ordered ZnTe0.25Se0.75 (R3m, no. 160), neutral Zn-on-Se antisite defect (Zn_Se) (site 3 of 3), 32-atom cell
functional: r²SCAN
theoretical occupied-unoccupied gap: 0.000 eV

InBr (Cmcm), Cd substituting for In, 1 in 12
functional: HSEsol
theoretical occupied-unoccupied gap: 0.575 eV
net spin magnetic moment per cell: 1 Bohr magnetons
largest on-site spin moment: 0.244 Bohr magnetons

ordered Sn0.125Si0.375Ge0.5 (Pm, no. 6), neutral vacant Ge site (Va_Ge) (next to 3 Ge and 1 Si), 32-atom cell
functional: r²SCAN
theoretical occupied-unoccupied gap: 0.000 eV

ordered Sn0.25Ge0.375Si0.375 (P3m1, no. 156), Ga substitutional on Ge (Ga_Ge) (site 3 of 3), 1 in 12
functional: r²SCAN+D3(BJ)
theoretical occupied-unoccupied gap: 0.000 eV

ordered Mg0.5Zn0.5O (Cm, no. 8), N substitutional on O (N_O) (site 1 of 8), 1 in 16
functional: B3LYP
theoretical occupied-unoccupied gap: 2.330 eV
net spin magnetic moment per cell: 1 Bohr magnetons
largest on-site spin moment: 0.597 Bohr magnetons

ordered Sn0.5Si0.5C (P63mc, no. 186), Bi substitutional on Sn (Bi_Sn), 25% Bi
functional: PBE0
theoretical occupied-unoccupied gap: 1.589 eV
net spin magnetic moment per cell: 1 Bohr magnetons
largest on-site spin moment: 0.402 Bohr magnetons

CdZnSiO4 (I212121, no. 24), neutral Si self-interstitial (Si_i), 28-atom cell
functional: HSE06@PBE
theoretical occupied-unoccupied gap: 1.837 eV

chalcopyrite CdGeAs2 (I-42d), B substituting for Ge, 1 in 8
functional: GGA-PBEsol
theoretical occupied-unoccupied gap: 0.000 eV

HgZnSSe (P3m1), I substituting for Se (site 2 of 3), 1 in 9
functional: LDA
theoretical occupied-unoccupied gap: 0.000 eV

ZrSSe (Imma, no. 74), Te substitutional on Se (Te_Se), 1 in 8
functional: r²SCAN
theoretical occupied-unoccupied gap: 0.185 eV

In2AlAs3 (P3m1), neutral As vacancy (next to 1 Al and 3 In), 24-atom cell
functional: GGA-PBEsol
theoretical occupied-unoccupied gap: 0.000 eV

Sn4Ge3Si5 (Cm), neutral Ge-on-Si antisite (site 2 of 5), 36-atom cell
functional: GGA-PBEsol
remark: doubtful
theoretical occupied-unoccupied gap: 0.059 eV

In2AlAs2Sb (Imm2, no. 44), Pb substitutional on In (Pb_In) (next to 4 As), 1 in 10
functional: GGA-PBEsol
theoretical occupied-unoccupied gap: 0.000 eV

ordered In0.5Ga0.5Sb (C2, no. 5), Se substitutional on Sb (Se_Sb) (site 1 of 6), 5.56% Se
functional: GGA-PBE
theoretical occupied-unoccupied gap: 0.000 eV

ordered PbS0.8Se0.2 (C2/m, no. 12), neutral vacant S site (Va_S) (site 2 of 2), 30-atom cell
functional: LDA
theoretical occupied-unoccupied gap: 0.064 eV

Ga5BAs6 (Pmm2, no. 25), neutral vacant As site (Va_As) (site 1 of 4), 24-atom cell
functional: PBE+D3
theoretical occupied-unoccupied gap: 0.000 eV

Ge2Si (P3m1, no. 156), neutral vacant Ge site (Va_Ge) (next to 1 Ge and 3 Si), 24-atom cell
functional: r²SCAN
theoretical occupied-unoccupied gap: 0.000 eV

ordered Ge0.25Si0.75 (R3m, no. 160), Sb substitutional on Si (Sb_Si) (next to 3 Ge and 1 Si), under +4.5% of biaxial strain in the (0001) plane ({111} on the underlying cubic axes), 1 in 21
functional: GGA-PBEsol
theoretical occupied-unoccupied gap: 0.000 eV

PbSi3C4 (Pmm2), neutral Pb vacancy, 32-atom cell
functional: GGA-PBEsol
remark: doubtful: the moment doesn't fit the electron count, so bands are partly filled on this k-mesh
theoretical occupied-unoccupied gap: 0.000 eV

In5Ga2P7 (Cm), Pb substituting for In (site 3 of 3), 1 in 10
functional: GGA-PBE
theoretical occupied-unoccupied gap: 0.000 eV

Ga3As2Sb (P3m1, no. 156), Sn substitutional on Ga (Sn_Ga) (site 1 of 6), 5.56% Sn
functional: PBEsol+D3(BJ)
theoretical occupied-unoccupied gap: 0.000 eV

In3Al3AsSb5 (Pm, no. 6)
functional: WC
theoretical occupied-unoccupied gap: 0.086 eV

ordered Si0.5Ge0.5 (Imm2, no. 44), S substitutional on Ge (S_Ge) (site 1 of 5), 20% S
functional: GGA-PBEsol
theoretical occupied-unoccupied gap: 0.000 eV

BaAgBi (P63/mmc, no. 194), neutral vacant Ba site (Va_Ba), 24-atom cell
functional: GGA-PBEsol
theoretical occupied-unoccupied gap: 0.000 eV